First-principles data

At the PBEsol level, CuAl₃As₂Se₂ (P4̄m2, No. 115) shows a directional harmonic mean hole mass ⟨1/m_h*⟩⁻¹ of 0.347 m_e, an isotropic shear modulus μ (Hill approximation) of 33.28 GPa, an isotropic Young's modulus in the Voigt–Reuss–Hill (VRH) scheme of 86.63 GPa, an elastic constant C11 of 127.9 GPa and an elastic constant C12 of 34.43 GPa.